formula  space group  system  functional  remark  result  experiment
MgCdZnS3  P63mc  -  N12-SX  -  theoretical minimum direct band gap 3.036 eV  -
YNi2B2  C2/c  -  MACE-MPA-0 (machine-learned potential)  -  ΔEf -0.56 eV per atom  -
Sr4Au4As3P  Imm2  -  PBEsol  -  crystal density 7.752 g cm⁻³; mean nearest-neighbour distance 2.668 Å; length of lattice vector a 6.050 Å; lattice parameter b 12.69 Å; c 7.783 Å; mean P–neighbor distance (2 nearest neighbors) 2.384 Å  -
Lu2TaNbSe8  P2  -  BEEF-vdW  -  atomic volume 25.2 Å³ per atom  -
Cs2ScO6Cl  Fm-3m  -  HSE06  -  ΔEf -0.50 eV per atom  -
ordered Ti2In0.5Al0.5  P-6m2  -  PBEsol  doubtful  bulk resistivity at room temperature 154.1 μΩ-cm  -
Hf2WSe4Te2  P3m1  -  r2SCAN+rVV10  -  lowest optical-branch frequency at the BZ center (negative for an imaginary mode) 18.78 cm⁻¹  -
Be4S3O  P-43m  -  AM05  without LO-TO splitting  highest optical phonon frequency at Γ 700 cm⁻¹  -
Ru3RhSn8  P422  biaxially strained by +1% in the (100) plane  PBEsol  without LO-TO splitting  highest optical phonon frequency at Γ 228 cm⁻¹  -
Al2B2P3As  P3m1  +4.5% shear strain between [0001] and [11-20]  LDA  -  density of states within about 0.2 eV of the Fermi energy 0.078 states/eV per atom; strain energy per atom 4.347 meV atom⁻¹; τ 1.931 GPa  -
NbPd2Cu  P4/mmm  -  r²SCAN  -  crystal density 10.27 g cm⁻³; mean nearest-neighbour distance 2.757 Å; length of lattice vector a 3.929 Å; c 3.868 Å; average distance from the Pd site to its 12 nearest neighbors 2.764 Å  -
TiPtZnIn  F-43m  -  HSE06  -  bulk modulus K 145 GPa  -
Hf2SnPtSe8  P3m1  -  r2SCAN+rVV10  -  theoretical minimum direct band gap 1.282 eV  -
Sc2MgO4  R3m  -  PBEsol  -  ΔEf -3.29 eV per atom  -
LiTiPtAl  F-43m  lattice fixed to that of LiTiPtGa  HSE06  -  theoretical energy gap 1.71 eV  -
TiN  -  sheared by +1.2% between the [001] and [110] axes  AM05  -  density of states within about 0.2 eV of the Fermi energy 0.402 states/eV per atom; mean carrier speed at the Fermi energy 7.267 10⁵ m/s; ħω_p (directional average) 7.883 eV; orientationally averaged ρλ figure of merit 5.948 10⁻¹⁶ Ω m²; strain energy per atom 0.731 meV atom⁻¹; τ 2.049 GPa  unstrained TiN (Fm-3m): plasma energy = 7 eV